First-principles data

Compound, Case, Theory, Remark, Electric quadrupole coupling constant C_Q of the O-17 nucleus [MHz], Quadrupolar asymmetry
low-density a-InGaZnO4 (ρ = 4.75 g/cm³), "O atom (bonded to 1 In, 1 Ga and 1 Zn; 2.97 Å from the defect) at an O vacancy (charge +2; the missing O was bonded to 1 In and 1 Ga; nearest metals In at 2.4 Å, Ga at 2.5 Å, In at 3.0 Å, Ga at 3.3 Å and Zn at 3.3 Å)", r2SCAN, "such values missed their lab check; a learned potential made the glass; includes a lasting rearrangement of the glass; the sign means little, as η is near 1", 4.21, 0.91